First-principles data

With HSE06@PBE, we obtain for the (100) surface plane of orthorhombic Al₃PSb₂ [Imm2] (thickness t = 8.4 Å) an electron affinity χ of 3.97 eV. With DFT-PBEsol, we obtain for a sheet of Hf2Zr3S10 an electron affinity χ of 5.37 eV. With DFT-PBEsol, we obtain for the (010) surface plane of monoclinic AlAs₄Ga₃ [Cm] (thickness t = 7.9 Å) an electron affinity χ of 3.76 eV. Calculations on the (110) surface plane of tetragonal ClFLi₂ [P4/mmm] (thickness t = 21.2 Å) with HSE06+D3(BJ) yield an electron affinity χ of 1.02 eV.